Simulation summary

## rhombohedral SnZn2SiO6 (R3, No. 146)
RPBE results
computed energy band gap: 2.57 eV

## monoclinic Zn2PBr (P2, No. 3)
GGA-PBEsol results
direction-averaged hole mass m_h (harmonic mean): 0.397 m_0

## hexagonal Ga2Se3 (P6122, No. 178), (0001) face, 16.0 Å thick
PBE+D4 results
remark: doubtful: it includes the strain energy of another functional's geometry
surface energy: 0.25 J m-2

## orthorhombic Ga8ZnPt (C222, No. 21)
PET-MAD-S 1.6 (machine-learned potential) results
remark: without LO-TO splitting
top zone-centre optical mode: 233 1/cm